First-principles data

Rh(100) with adsorbed cyclo-C(CH3)(O)CHCCHCH by rev-vdW-DF2 -> q_Bader(ads) -0.76 e, ΔWF on adsorption, 1.16 nm² per adsorbate -0.67 eV, upper end of the adsorbate's harmonic vibrational spectrum 3057 cm^-1
Al(C2H5)3_ad → Al(C2H5)2_ad + C2H5_ad on Cl-precovered Al3Ta(110) (Al-term., 7.2 Cl_ad/nm²), surface cell area 1.4 nm² by r2SCAN+rVV10//rev-vdW-DF2 (remark: the same calculation in rev-vdW-DF2 missed its lab check on clean surfaces' barriers; the barrier may be far too high, as the path may not begin at the reactant's lowest pose; the surface itself rearranges; counts from the reactant's rearranged layer; the top may be too high, as its layer is in a higher form than the reactant's; may include a further rebuilding of the surface; it binds differently on the clean surface; the clean surface's value is doubtful) -> difference in gas-referenced transition-state energy between the covered and clean surfaces (covered − clean) 1.30 eV
fully passivated Ge(100)-2×1 with one OH on each dimer atom along one side of the row and one H on each along the other, band of the Mo-Cl stretch of Cl bonded to Mo (mixed with the skeletal bend at Mo bonded to Cl and three O; one mode per cell) at the reacting site after the step O-H* + MoO2Cl2 → O-MoO2Cl* + HCl, cell area 1.3 nm² by r2SCAN+rVV10 (remark: the product may have lower forms) -> relative weight of the specified vibration in the band 64 %
amorphous In-Ga oxide (In:Ga = 2:1), O atom (bonded to 3 In and 1 Ga; 3.33 Å from the defect) at an O vacancy holding two H (charge 0; as two H on metals; the missing O was bonded to 1 In and 2 Ga; nearest metals Ga at 2.0 Å, Ga at 2.1 Å, In at 2.4 Å, In at 2.9 Å and Ga at 3.6 Å) by HSE06 on r2SCAN geometries (remark: such values missed their lab check; a learned potential made the glass; the sign means little, as η is near 1) -> ¹⁷O C_Q 3.02 MHz
bare TiN(100), C atom (bonded to 3 H and Si; one of 2 alike) of intact adsorbed SiMe2Cl2, coverage 0.86 per nm² by r2SCAN on r2SCAN+rVV10 geometries (remark: partly dissociated, with a bond stretched by over 18%; at best metastable, as a reacted form is lower) -> ground-state Bader charge of C -0.79 e, QTAIM charge of C in the presence of the core hole, including the hole's charge -1.45 e, Bader electron gain ΔN of the adsorbate in response to core ionization (overestimates the transferred charge) 0.39
fourth transition state in the aqueous cleavage of the Si-N bond of Si(CH3)(NH2)2-NHSiH3 (a cluster model of SiCN) by F⁻ with NH4⁺, 3 further explicit waters, etchant at 1 mol/L, its parts already together, associative path; at this point: Si-N breaks by ωB97M-V/SMD//B3LYP-D4 -> Si(central)–N(leaving) Wiberg index 0.18, IAO-derived charge of the silicon center 1.75 e, IAO charge on the leaving N -0.98 e
zinc-blende GaAs (F-43m), Si on As's site next to Si on As's site, charge -1, spin 1/2, about C2v symmetry, nucleus: Ga with 1 Si at 2.38 Å and 3 As at 2.46 to 2.48 Å, 2.38 Å from the atom with the most spin, mean of 4 alike by PBEsol on HSE06 geometries (remark: probably depends on the cell's size) -> spin density integrated over the atom's Voronoi cell 0.002 electrons
orthorhombic N5Ta3 (Cmcm), point defect Pd_{Ta}, 4c site, 6 N neighbors at an average distance of 2.08 Å, Δμ_Pd = -0.16 eV and Δμ_Ta = -1.68 eV relative to the pure elements by r2SCAN with HSE06 band edges (remark: a lower state may be missing; an unsure finite-size correction; not checked against measurements) -> formation energy at the VBM for charge state -5 14.74 eV
fluorinated monoclinic HfO2(-111), with 18.3 F per nm², reaction Hf(NMe3)* + 4 F* → Hf vacancy + HfF4(NMe3)(g) at a top Hf atom (originally bonded to 6 F; already out on the surface, 6.3 Å from its lattice site), in a rebuilt form of the surface, 1.31 nm² cell by r2SCAN+rVV10 (remark: not checked against measurements; the surface has many rebuilt forms, and lower ones may exist; the surface is metastable, as it has a lower form) -> desorption energy of the etching product 3.28 eV
bare (010) surface of NiSi (space group Pnma, b < a and b < c), Cl atom (in Cl4W; bonded to W) of reacted WCl5 (split into Cl4W (on Ni and Si) and Cl (on Si)), 0.89 nm⁻² coverage by r2SCAN ΔSCF on r2SCAN+rVV10 geometries (remark: not checked against measurements; the thin slab distorts; the surface is metastable, as it has a lower form; other products may be lower; a charge-transfer final state, so the main line may lie higher) -> ΔBE(Cl 2p3/2) vs. Cl bonded to H in HCl(g) (adsorbate-free surface work function Φ added) -4.36 eV, electronic relaxation part of the work-function-corrected chlorine 2p3/2 XPS shift vs. Cl attached to H in HCl vapour (Φ of the adsorbate-free surface added) -3.85 eV
added Ir atom in a-SiOCN (11% H), charge q = +3, E_F − E_VBM = E_g/2, mean of the per-cell minimum-energy sites by r²SCAN (remark: not checked against measurements; the glass is a bond-switching model; charge or spin leaves the guest in some cells) -> insertion energy relative to bulk Ir 9.41 eV, E_sol (ref. free Ir atom) 2.30 eV
cubic Y2O3 (Ia-3), Cu on Y's site, on the Y site with 6 O neighbours at a mean 2.28 Å, net spin 1 μB at charge -1 and 0 μB at charge -2 by HISS (remark: it has rearranged away from the named sites; the host also self-traps holes; such values missed their lab check) -> emission FWHM at 0 K for hole capture in charge state -2 0.51 eV
isolated Zr(ads) at step B (triangular microfacet) of Ir(111) by RPBE (remark: the same calculation in r2SCAN+rVV10 missed its lab check on metal adatoms) -> E_ads at the step foot (vs. free atom, negative = bound) -7.983 eV
non-crystalline In–Ga–Zn oxide with [In]:[Ga]:[Zn] = 1:1:2, O atom (bonded to 1 In, 1 Ga and 1 Zn; 3.81 Å from the defect) at interstitial H (charge -1; as a hydroxyl; nearest metals Zn at 2.4 Å, Zn at 2.5 Å, Zn at 2.5 Å, Ga at 2.5 Å and Zn at 2.9 Å) by r²SCAN (remark: such values missed their lab check; a learned potential made the glass; it may ionize in a larger cell; metals trap two of the electrons, and in HSE06 such forms are almost never as stable as charge +1) -> ¹⁷O C_Q 4.29 MHz, η (EFG) 0.48
a-GaZnO (Ga:Zn = 1:1), Ga atom (bonded to 4 O; 3.17 Å from the defect) at interstitial H (charge +1; as a hydroxyl; nearest metals Zn at 2.2 Å, Zn at 2.5 Å, Ga at 2.7 Å, Zn at 2.7 Å and Ga at 2.8 Å) by r²SCAN (remark: such values missed their lab check; a learned potential made the glass; includes a lasting rearrangement of the glass) -> ⁷¹Ga quadrupolar coupling constant C_Q -26.7 MHz, η (EFG) 0.46
hexagonal La2O3, Hf_{La}–Hf_{La} complex, O site (4 × La, 2.37–2.45 Å), q = 0 by r²SCAN -> O Bader charge averaged over 2 atoms located 3.8 Å from the center of the defect -1.42 e, Bader charge of one O atom 4.0 Å from the defect center -1.42 e, Bader charge of one La atom 4.0 Å from the defect center 2.10 e, Bader charge of one O atom 4.3 Å from the defect center -1.42 e, Bader charge of one La atom 5.7 Å from the defect center 2.08 e, Bader charge of one La atom 5.8 Å from the defect center 2.08 e
zincblende SZn, Na_{Zn}–Na_{Zn} complex, charge 0, atom: S with 1 S at 2.10 Å, 2 Zn at 2.40 Å and 1 Na at 2.61 Å, 2.1 Å from the defect by r2SCAN ΔSCF (remark: such values missed their lab check, which had only other elements) -> S 2p core-level binding energy shift from the defect-free crystal 1.05 eV, S 2p initial-state CLS vs. defect-free bulk 0.99 eV, final-state term of the S 2p CLS (referenced to the defect-free bulk) 0.06 eV
the gas-phase dissociative electron attachment e⁻ + SnF(hmds) → SnF⁻ + hmds, hmds: bis(trimethylsilyl)amido by B2GP-PLYP-D3(BJ)//ωB97X-D3(BJ) (remark: not checked against measurements) -> thermochemical threshold at 0 K 2.72 eV
hexagonal B2Zr (P6/mmm), C at a vacancy trap on the Zr sublattice, C with 3 B neighbours, host B displaced off lattice sites, vacancy formation included, C from CH4 releasing H2, removed Zr referenced to the pure element by RPBE on rescaled r2SCAN geometries (remark: not checked against measurements) -> solution energy without ZPE correction 9.63 eV, solution energy including r2SCAN zero-point energy 9.09 eV
wurtzite AlN, point defect Zr_{Al}, charge -1, spin 1, about C3v symmetry, nucleus: N with 3 Al at 1.83 to 1.86 Å and 1 Zr at 2.14 Å, 2.14 Å from the atom with the most spin, mean of 3 alike by HSE06 -> ¹⁴N HFC principal value A_ii (lowest in magnitude) 1.41 MHz, principal component of A(¹⁴N) with the second-largest magnitude -1.51 MHz, ¹⁴N hyperfine A-tensor eigenvalue with the largest absolute value -1.88 MHz, core-polarization correction to the ¹⁴N Fermi-contact hyperfine coupling -0.51 MHz
CH3CH2CH2CH2* dissociating to CH3CH2CH2CH* + H* on Al/Cu-terminated η2-CuAl(001) (b < c < a) by rev-vdW-DF2 (remark: this method missed its lab check; the barrier may be too low, as DFT didn't follow the whole path) -> activation energy from the adsorbed reactant 1.83 eV
vitreous MgSiO3, reaction Mg-O + HCl → Mg-Cl + H-O of one molecule with one Mg-O bond, at one 1.88 Å bond picked for a low product, with the attacked Mg bonded to 4 O, and the leaving O to 1 Si and 2 Mg at angles of 118° and 119° to the bond, before the molecule comes by r2SCAN+rVV10 (remark: a learned potential made the glass) -> Bader effective charge of the Mg being attacked 1.68 e, Bader charge q(O) of the leaving atom -1.63 e
the gas-phase dissociation Te(tBu)Cl⁻ → Te(tBu) + Cl⁻ by ωB97M-V//ωB97X-D3(BJ) (remark: not checked against measurements) -> dissociation energy at 0 K 0.63 eV
Se2W, primary W recoil, 2H polytype, 6-fold Se-coordinated, 150-atom supercell at 0 K, r2SCAN+rVV10 lattice constants, recoil along [-1 0.5 0.5 0.29], 24° from the nearest bond direction, impact parameter 1.0 Å to the Se atom 2.3 Å ahead, single trajectory at a 35.7 eV recoil by PBEsol on r2SCAN geometries (remark: not checked against measurements) -> total formation energy of the relaxed residual defects 13.71 eV